First-principles data

SrCd (Pm-3m)
functional: r²SCAN
σ_abs/V for a small spherical nanoparticle in water at λ = 400–700 nm: 39 μm²/μm³
σ_abs/V for a small spherical nanoparticle in water at λ = 700–1350 nm: 9.3 μm²/μm³